DFT results

## hexagonal CuBiO₂ (P6₃/mmc, No. 194)
HSE06 results
onset of strong absorption (10 per μm): 3.280 eV
reflectance at 589 nm: 16.33 %
refractive index at 589 nm: 2.356
extinction coefficient at 589 nm: 0.000
refractive index at 193 nm: 2.148
extinction coefficient at 193 nm: 1.384

## orthorhombic HfGeO₄ (Cmmm, No. 65), biaxially strained by +2% in the (001) plane
r2SCAN results
energy relative to the unstrained cell: 10.46 meV/atom
mean in-plane stress, positive in tension: 7.837 GPa

## monoclinic MnCaSe₂O₈ (C2/m, No. 12), cell parameters taken from CaMnS₂O₈
r2SCAN results
remark: without LO-TO splitting
highest zone-center phonon: 961 cm-1

## tetragonal WSrO₄
TM results
formation energy: -2.69 eV/atom
measured: formation enthalpy = -1639.7 kJ/mol, or -2.8324 eV/atom (tetragonal, 298 K)

## hexagonal AuCuBa₂ (P6₃/mmc, No. 194), under uniaxial strain of +1.5% in the [11̄00] direction
LDA results
density of states within about 0.2 eV of the Fermi level: 0.647 states/eV per atom
energy relative to the unstrained cell: 0.883 meV/atom
uniaxial stress, positive in tension: 0.580 GPa

## rhombohedral Sn₃TeSe₅ (R3, No. 146)
rVV10 results
remark: doubtful: it relaxed to a cell whose proportions differ from the given one's by over 8%
volume: 28.0 Å³/atom

## orthorhombic Ta₂TiGe₂Si₄ (C222, No. 21)
PBEsol results
density of states within about 0.2 eV of the Fermi level: 0.252 states/eV per atom
shear modulus (Hill average): 135.3 GPa
Young's modulus (Hill average): 321.9 GPa
Poisson's ratio (Hill average): 0.190
longitudinal speed of sound in a polycrystal: 6.481 km/s
transverse speed of sound in a polycrystal: 4.009 km/s

## cubic Mo₃Ta (Fm3̄m, No. 225)
WC results
remark: without LO-TO splitting
highest zone-center phonon: 235 cm-1

## KIrS2 (P3m1)
HSE06 results
calculated smallest direct gap: 2.285 eV

## LiInS2 (R3m)
mTASK results
electron effective mass: 0.29 m_e

## rhombohedral In₄P₃Sb (R3m, No. 160), cell parameters taken from In₄As₃Sb
PBEsol results
remark: without LO-TO splitting
highest zone-center phonon: 286 cm-1

## Cd3Zn3S2Se4 (P3m1), -0.8% uniaxial strain along [1-100]
r²SCAN+D3(BJ)-ATM results
volume: 24.2 Å³/atom

## alpha-VSr₂O₄
r²SCAN+D3(BJ)-ATM results
density of states within about 0.2 eV of the Fermi level: 0.275 states/eV per atom
spin polarisation near the Fermi level: 96.40 %
largest spin moment on one atom: 0.853 μB

## cubic Zr₄BN₃ (Pm3̄m, No. 221)
PBEsol results
remark: without LO-TO splitting
highest zone-center phonon: 581 cm-1

## hexagonal WSi₂, under uniaxial strain of +0.5% in the [11̄00] direction
MACE-MPA-0 (machine-learned potential) results
energy relative to the unstrained cell: 0.484 meV/atom
uniaxial stress, positive in tension: 2.341 GPa

## hexagonal AlZn₂La₃Mg₃ (P6̄2m, No. 189)
MS0 results
formation energy: -0.29 eV/atom